Calculated properties

Compound & Case & Theory & Remark & Atoms-in-molecules (AIM) charge on W in the ground state [e] & Final-state Bader charge of W, including the core-hole charge [e] & Initial-state W 4f7/2 CLS range over like atoms (max − min) [eV] \\
\hline
clean (110) surface of tungsten & surface W atom (bonded to 10 W, and to O of the adsorbate; level with the adsorbate-free surface's top heavy atom; one of 6 alike) beside reacted RuO4 (split into Ru (on W) and 4 × O (on W)), coverage 0.88 per nm² & r2SCAN on r2SCAN+rVV10 geometries & other products may be lower & 0.34 & -0.22 & 0.30 \\